| Compound | Symmetry | Case | Theory | Remark | ΔEf [eV] |
|---|---|---|---|---|---|
| LaCu4Al8 | Immm | neutral native Al interstitial (Al_i), 26-atom cell, from the pure elements | PET-OMat-S (machine-learned potential) | doubtful: a label or description may not fit the structure that was computed | 2.33 |
| BaPdTe | P63/mmc | neutral Pd vacancy (V_Pd), 24-atom cell, from the pure elements | DFT-r2SCAN | - | 0.06 |
| Be2Zn4SeTe5 | Cm | neutral Be vacancy (V_Be) (next to 4 Te), 36-atom cell, from the pure elements | DFT-HSE06 | doubtful: it includes the strain energy of another functional's geometry | 2.75 |
| Sr4N2HBr | R-3m | neutral Sr vacancy (V_Sr) (3-fold site), 32-atom cell, from the pure elements | DFT-HSE06 | doubtful: it includes the strain energy of another functional's geometry | 4.26 |
| AgCu4AuSn2 | Amm2 | neutral Sn on the Cu site (Sn_Cu) (site 1 of 2), 32-atom cell, from the pure elements | MACE-MPA-0 (machine-learned potential) | - | 1.02 |
| Au3Ag2Bi3 | P63/mcm | neutral Ag on the Au site (Ag_Au), 32-atom cell, from the pure elements | DFT-r2SCAN | doubtful: the cells may differ in a second way, such as a distortion that only some of them made, so their differences needn't come from the stated change | 0.12 |
| Ti2Te3 | R-3 | neutral Ti vacancy (V_Ti) (8-fold site), 30-atom cell, Te-rich | MACE-MPA-0 (machine-learned potential) | - | -0.90 |
| Ga4Al4N7P | Cm | neutral Ga on the Al site (Ga_Al) (site 4 of 4), 32-atom cell, from the pure elements | PBEsol+D3(BJ) | doubtful: it includes the strain energy of another functional's geometry | 1.67 |
| La3Pt4Zn4 | C2/m | neutral La interstitial, 33-atom cell, from the pure elements | rev-vdW-DF2 | doubtful: it includes the strain energy of another functional's geometry | 2.13 |
| Fe3Co4 | I4/mmm | neutral Co vacancy (V_Co) (14-fold site), 35-atom cell, Fe-rich | PET-OMat-S (machine-learned potential) | - | 1.41 |
| HgC4N2H4Br2 | C2/m | neutral N vacancy (V_N), 26-atom cell, from the pure elements | HSE06+D3(BJ) | doubtful: it includes the strain energy of another functional's geometry | 1.50 |
| MoVS3Se | Pmm2 | neutral S vacancy (Vac_S) (site 2 of 3), 24-atom cell, from the pure elements | r2SCAN+D3(BJ) | - | 2.63 |
| Ga7P3As3Sb | Cm | neutral Ga vacancy (V_Ga) (site 6 of 7), 42-atom cell, from the pure elements | PET-OMat-S+D3(BJ) (machine-learned potential) | - | 3.15 |
| Ta4Nb2TiC7 | Cm | neutral Nb vacancy (site 1 of 2), 42-atom cell, from the pure elements | DFT-HSE06 | doubtful: it includes the strain energy of another functional's geometry | 4.25 |
| Sn3PtS4Se4 | Pm | neutral Sn vacancy (next to 2 S and 4 Se), 24-atom cell, from the pure elements | optB88-vdW | doubtful: it includes the strain energy of another functional's geometry | 3.50 |
| Cs2InCrBr6 | Fm-3m | neutral O interstitial defect (O_i), 30-atom cell, from the pure elements | DFT-r2SCAN | not the ground state | -0.66 |